compound  symmetry  theory  mass per unit volume [g/cm3]  mean distance to the closest neighbouring atom [Å]  lattice parameter a [Å]  cell parameter along the c axis [Å]  mean distance d_avg of the 4 nearest atoms from the Sb site [Å]
In2SbBi  I-42d  r2SCAN  6.313  2.865  6.658  13.30  2.848